DFT results

Formula & Symmetry & System & Method & Elastic strain energy [meV per atom] & ⟨σ_∥⟩ (tension positive) [GPa] \\
\hline
Ga3AlSb3As & #38 & +2.4% biaxial strain parallel to (001), zero out-of-plane strain & PBE & 10.29 & 2.394 \\
ScAl3N4 & Cm & +2% biaxial strain in the (100) plane, other dimensions held & PET-OMat-S (machine-learned potential) & 11.86 & 7.832 \\